First-principles data

At the RPBE level, a trivalent silicon defect bonded to three carbon atoms near the interface of SiO$_{2}$ on the polar faces of 4H-SiC (0.8 Å into the 4H-SiC from interface 1, the Si face, (0001), of 4H-SiC against SiO2, total charge 0, reaction: Si-H → bare Si + H in a nearby bond) (remark: one path at one site in one model; the bonds that change differ from those named; the same calculation in HSE06 missed its lab check) shows an energy of the final state relative to the neutral passivated site alone of 2 eV.